First-principles data

- TaNb2C2 (space group Immm): r2SCAN surface energy of the easiest face's energetically favored termination at the upper limit of the C chemical potential 2.24 J/m2, work function of the most stable termination of the lowest-energy surface in the C-rich limit 4.04 eV
- Zr2Mo2C3 (space group C2/m, monoclinic): r2SCAN surface energy of the easiest face's energetically favored termination at the upper limit of the C chemical potential 1.89 J/m2, work function of the most stable termination of the lowest-energy surface in the C-rich limit 3.74 eV
- Hf4SnC3 (space group P6_3/mmc, hexagonal), rich: C: PBEsol surface energy of the easiest face's energetically favored termination at the upper limit of the C chemical potential 0.97 J/m2, work function of the most stable termination of the lowest-energy surface in the C-rich limit 5.01 eV
- Ti2Ta2C3 (space group C2/m): r2SCAN surface energy of the easiest face's energetically favored termination at the upper limit of the C chemical potential 2.38 J/m2, work function of the most stable termination of the lowest-energy surface in the C-rich limit 3.24 eV